Task: estimate the r²SCAN result for Cl substituting for Te (Cl_Te) (site 2 of 2) in Pd13Te3 in Fd-3m, #227 (substitution level 1/6).
Answer: cell length a 12.76 Å, avg. dopant–NN distance (8 neighbors) 2.741 Å and relative change in volume per atom -0.575 %

Task: estimate the r²SCAN result for a neutral I vacancy defect (Vac_I) in Cs2TeI4 in I4/mmm, #139 (simulation box of 28 atoms).
Answer: mean outward NN displacement Δr around the defect -0.208 Å and maximum displacement of a host atom from its unrelaxed position 0.208 Å

Q: What does HSE12s give for TaSe2H in R3m?
A: The calculated minimum direct energy gap is 2.772 eV and the harmonic mean of the directional hole effective masses is 0.755 m_0.

Q: What does HSE12s give for Cu5AlP in P4/mmm?
A: The density of states within about 0.4 eV of the Fermi energy is 0.229 states/eV per atom.

Task: estimate the HSE06 result for neutral interstitial O (O_i) in Rb2Sc2Bi2Se in I4/mmm, #139 (simulation box of 35 atoms).
Answer: density of states within about 0.4 eV of the Fermi energy 0.087 states/eV per atom

Task: estimate the PBEsol result for a (100)-oriented YZnRhGe2 surface in I-4m2, #119 (film thickness 6.0 Å).
Answer: surface energy γ 1.53 J/m^2

Q: What does PBEsol give for a neutral Rb vacancy defect (Vac_Rb) in Rb2CuF5 in P4/mmm, #123 (simulation box of 32 atoms) (remark: doubtful)?
A: The cell spin magnetic moment is 0.049 Bohr magnetons and the largest atomic spin magnetic moment is 0.732 Bohr magnetons.

Q: What does HSE12s give for a (100)-oriented film of Sc5SiSe4 (thickness ≈ 9 Å, indexed as {310} in the underlying cubic cell)?
A: The calculated Eg is 0.00 eV.

Q: What does LDA give for KYTe4 in P4/nbm?
A: The average volume per atom is 31.9 Å^3/atom.

Q: What does HSE03+SOC give for the (010) surface of CsKZnSn in Ama2 (12.3 Å film)?
A: The ionization potential is 2.32 eV.

Task: estimate the PBEsol result for the (110) surface of Fe4Al3Si in P4/mmm (4.0 Å film) (remark: doubtful).
Answer: degree of spin polarisation around EF -43.09 %

Task: estimate the r2SCAN+SOC result for a neutral Sr vacancy defect (Vac_Sr) in SrLa2Ag in P4mm, #99 (32-atom cell, μi = μi(pure element)).
Answer: defect formation enthalpy ΔHf 1.18 eV